Computed values

Within HSE06, a (100) slab of Si1 Sn1 in C2 (13.2 Å film with H-terminated surfaces) is found to have an ionization energy of 4.95 eV.

A C atom occupying an O lattice site in gadolinium vanadate in I41/amd (substitution level 1/24) was studied in RS-DDH, where its calculated max. energy gap near E_F equals 3.189 eV, its calculated E_LUMO − E_HOMO equals 3.189 eV, its cell spin magnetic moment equals 44 Bohr magnetons and its maximum local spin moment equals 6.965 Bohr magnetons.

Within r2SCAN, Ag1 Li1 Sc2 Se4 in Ima2 is found to have an average volume per atom of 21.5 Å³ per atom.

Within r2SCAN+rVV10, In2AlGa3As4Sb2 in P1 is found to have a m_h* (harmonic average over directions) of 0.102 mₑ and a ΔE_mix vs. Cm InAl2As2Sb and Cm InGa2As2Sb of -2.357 meV atom⁻¹.

Within PBEsol, a (100) slab of thallium hexafluoroantimonate in C2/m (15.3-Å-thick slab) is found to have an ionization energy of 8.65 eV.

Within r2SCAN, a (100) slab of Be1 Cd1 Se2 in Pmn21 (11.7-Å-thick slab) is found to have an ionization energy of 6.14 eV.

Be3HgZn2Te6 in Cm was studied in PBEsol, where its m_h* (harmonic average over directions) equals 0.441 mₑ.

Within PBEsol+SOC, a N atom occupying an O lattice site (site 2 of 4) in potassium iodate in R3 (substitution level 1/24) is found to have a cell spin magnetic moment of 1 Bohr magnetons, a maximum local spin moment of 0.530 Bohr magnetons and a maximum absolute local orbital moment of 0.004 Bohr magnetons.

Si1 Ti2 in I4/mcm was studied in HSE06, where its DOS near E_F (about ±0.4 eV) equals 0.358 states/eV per atom.

Within vdW-DF-cx, Cu3 O4 Sr1 in Pm-3n is found to have a DOS near E_F (about ±0.4 eV) of 0.421 states/eV per atom.

Sb substituting for As in Y2ScAs2 in P4/mbm (1 in 12) was studied in OFR2 (remark: doubtful: it includes the strain energy of another functional's geometry), where its substitution energy E_sub equals 0.93 eV.

Within HSE06, a Ta atom occupying a Mo lattice site (site 1 of 3) in C7 Mo5 W2 in P-6m2 (dopant: Ta, 6.67%) is found to have a DOS near E_F (about ±0.4 eV) of 0.170 states/eV per atom.

Within HSE06, a (11-20) slab of lead hafnate in R-3 (11.0-Å-thick slab) is found to have an EA of 2.12 eV.

A (11-20) slab of Al1 In1 Sc1 in P-6m2 (13.9-Å-thick slab) was studied in r2SCAN, where its vacuum work function equals 4.29 eV.

Within PET-OMat-S (machine-learned potential), a Ga atom occupying a Pt lattice site in Cu3 Pt2 in P42/m (substitution level 1/12) is found to have a substitution energy E_sub of -0.82 eV.

A Se atom occupying a Si lattice site in 1T-silicon ditelluride (dopant: Se, 25%) was studied in r2SCAN+D3(BJ), where its a-axis length equals 3.829 Å, its unit cell dimension c equals 6.694 Å, its mean distance between the dopant and its 6 nearest neighbours equals 2.842 Å and its per-atom volume change ΔV/V_0 equals 1.988 %.